[r2SCAN+rVV10] thorium monoarsenide (space group Fm-3m, #225), (100) surface, terminated by ThAs over ThAs: isotropic surface stress f (tensile positive) = 1.9 N/m
[r²SCAN] Sr3Zn3In (space group Cmcm, #63), (010) surface, terminated by 2 Sr over Zn: Sr surface-atom displacement along the outward normal, referenced to the slab center = -0.25 Å
[r2SCAN+U] dolomite-type MnSn(BO3)2, (01-12) surface, terminated by a half layer of O over a half layer of B2O2, a half layer of O and MnSn, from the bulk band edges: EA = 3.98 eV
[HSE] 4H-silicon carbide (space group P63mc, #186), B dopant on a C site complexed with a Mg dopant on a Si site (B_C–Mg_Si) (remark: B_C–Mg_Si can rearrange into a lower defect): metastable (2+/+) charge transition level above the VBM = 0.26 eV, metastable (2+/+) charge transition level below the CBM = 2.88 eV, metastable (+/0) charge transition level above the VBM = 0.60 eV, metastable (+/0) charge transition level below the CBM = 2.54 eV, metastable (0/-) charge transition level above the VBM = 0.65 eV, metastable (0/-) charge transition level below the CBM = 2.49 eV